formula	system	method	remark	result
sodium–osmium neutral-atom pair in isolation	Os → Na (at rest), vs. E_lab, classical scattering on the repulsive part of V(r), lowest state found	scalar-relativistic r2SCAN	not checked against measurements	nuclear stopping cross section (at 927 eV) 646 eV Å²; nuclear stopping cross section (at 2782 eV) 1160 eV Å²; nuclear stopping cross section (at 9275 eV) 1990 eV Å²; nuclear stopping cross section (at 27824 eV) 3000 eV Å²
chlorine–technetium neutral-atom pair in isolation	Tc → Cl (at rest), vs. E_lab, classical scattering on the repulsive part of V(r), lowest state found	scalar-relativistic r2SCAN	not checked against measurements	nuclear stopping cross section (at 376 eV) 561 eV Å²; nuclear stopping cross section (at 1129 eV) 1050 eV Å²; nuclear stopping cross section (at 3762 eV) 1800 eV Å²; nuclear stopping cross section (at 11286 eV) 2620 eV Å²
iridium–mercury neutral-atom pair in isolation	Ir → Hg (at rest), vs. E_lab, classical scattering on the repulsive part of V(r), lowest state found	scalar-relativistic r2SCAN	not checked against measurements	nuclear stopping cross section (at 196 eV) 574 eV Å²; nuclear stopping cross section (at 587 eV) 1140 eV Å²; nuclear stopping cross section (at 1958 eV) 2260 eV Å²; nuclear stopping cross section (at 5875 eV) 3960 eV Å²
an isolated pair of neutral Se and Ir atoms	lowest electronic state found, classical scattering by the repulsive part of the potential, Se striking Ir at rest, by laboratory energy	scalar-relativistic r2SCAN	not checked against measurements	nuclear stopping cross section (at 141 eV) 274 eV Å²; nuclear stopping cross section (at 423 eV) 547 eV Å²; nuclear stopping cross section (at 1411 eV) 1040 eV Å²; nuclear stopping cross section (at 4233 eV) 1730 eV Å²
an isolated pair of neutral Mo and In atoms	lowest electronic state found, classical scattering by the repulsive part of the potential, Mo striking In at rest, by laboratory energy	scalar-relativistic r2SCAN	not checked against measurements	nuclear stopping cross section (at 184 eV) 480 eV Å²; nuclear stopping cross section (at 551 eV) 897 eV Å²; nuclear stopping cross section (at 1836 eV) 1680 eV Å²; nuclear stopping cross section (at 5507 eV) 2750 eV Å²
niobium–barium neutral-atom pair in isolation	Nb → Ba (at rest), vs. E_lab, classical scattering on the repulsive part of V(r), lowest state found	scalar-relativistic r2SCAN	not checked against measurements	nuclear stopping cross section (at 168 eV) 453 eV Å²; nuclear stopping cross section (at 503 eV) 865 eV Å²; nuclear stopping cross section (at 1677 eV) 1570 eV Å²; nuclear stopping cross section (at 5030 eV) 2540 eV Å²
an isolated pair of neutral Nb and Ag atoms	lowest electronic state found, classical scattering by the repulsive part of the potential, Ag striking Nb at rest, by laboratory energy	scalar-relativistic r2SCAN	not checked against measurements	nuclear stopping cross section (at 216 eV) 516 eV Å²; nuclear stopping cross section (at 648 eV) 999 eV Å²; nuclear stopping cross section (at 2161 eV) 1940 eV Å²; nuclear stopping cross section (at 6483 eV) 3120 eV Å²
vanadium–germanium neutral-atom pair in isolation	Ge → V (at rest), vs. E_lab, classical scattering on the repulsive part of V(r), lowest state found	scalar-relativistic r2SCAN	not checked against measurements	nuclear stopping cross section (at 243 eV) 431 eV Å²; nuclear stopping cross section (at 728 eV) 786 eV Å²; nuclear stopping cross section (at 2426 eV) 1320 eV Å²; nuclear stopping cross section (at 7277 eV) 2020 eV Å²
magnesium–selenium neutral-atom pair in isolation	Se → Mg (at rest), vs. E_lab, classical scattering on the repulsive part of V(r), lowest state found	scalar-relativistic r2SCAN	not checked against measurements	nuclear stopping cross section (at 425 eV) 481 eV Å²; nuclear stopping cross section (at 1275 eV) 831 eV Å²; nuclear stopping cross section (at 4249 eV) 1390 eV Å²; nuclear stopping cross section (at 12748 eV) 1900 eV Å²
an isolated pair of neutral Al and Tl atoms	lowest electronic state found, classical scattering by the repulsive part of the potential, Tl striking Al at rest, by laboratory energy	scalar-relativistic r2SCAN	not checked against measurements	nuclear stopping cross section (at 857 eV) 730 eV Å²; nuclear stopping cross section (at 2572 eV) 1350 eV Å²; nuclear stopping cross section (at 8575 eV) 2330 eV Å²; nuclear stopping cross section (at 25724 eV) 3490 eV Å²
silicon–iridium neutral-atom pair in isolation	Si → Ir (at rest), vs. E_lab, classical scattering on the repulsive part of V(r), lowest state found	scalar-relativistic r2SCAN	not checked against measurements	nuclear stopping cross section (at 115 eV) 98.3 eV Å²; nuclear stopping cross section (at 344 eV) 187 eV Å²; nuclear stopping cross section (at 1146 eV) 329 eV Å²; nuclear stopping cross section (at 3438 eV) 502 eV Å²
chromium–zirconium neutral-atom pair in isolation	Cr → Zr (at rest), vs. E_lab, classical scattering on the repulsive part of V(r), lowest state found	scalar-relativistic r2SCAN	not checked against measurements	nuclear stopping cross section (at 157 eV) 262 eV Å²; nuclear stopping cross section (at 471 eV) 512 eV Å²; nuclear stopping cross section (at 1570 eV) 964 eV Å²; nuclear stopping cross section (at 4710 eV) 1470 eV Å²